Calculated properties

Task: estimate the r²SCAN-D4//ωB97X-D3(BJ) result for the gas-phase dissociation Si(iPr)F2 → Si(iPr)F + F (remark: not checked against measurements).
Answer: bond dissociation energy at 0 K 5.51 eV

Task: estimate the transition-state theory on RPBE//r²SCAN+rVV10 result for the reaction C2H5* + H* → C2H6(g) (recombinative desorption) at two bonded surface atoms (Ga-C2H5 and N-H) on otherwise unpassivated GaN(101̄0) surface (surface cell area 1.32 nm²) (remark: r2SCAN+rVV10 missed its lab check on barriers).
Answer: log10 of the rate constant of crossing the barrier in s⁻¹ (700 °C) 1.9, log10 of the rate constant of crossing the barrier in s⁻¹ (900 °C) 3.9 and log10 of the rate constant of crossing the barrier in s⁻¹ (1100 °C) 5.3